First-principles data

| compound | symmetry | method | remark | result |
|---|---|---|---|---|
| Al0.1875Ga0.8125N/AlN on Al0.5625Ga0.4375N(0001) | - | HSE06 with spin–orbit coupling | this method failed a lab check: barrier for holes | ΔEv (Al0.1875Ga0.8125N relative to AlN) 0.562 eV |
| P63/mmc Ti2AlN(0001) on 4H SiC(0001)B, fit 3 | - | r2SCAN+rVV10 | - | shortest distance across the interface 2.27 Å; interface dipole Δ -0.238 eV |
| DyNiGe2 | Immm | DFT (r2SCAN) | - | incompressibility 115 GPa |
| orthorhombic perovskite-type sodium tantalate (010) covered by iridium (001) | - | r2SCAN+rVV10 | - | equilibrium interfacial distance d0 2.49 Å |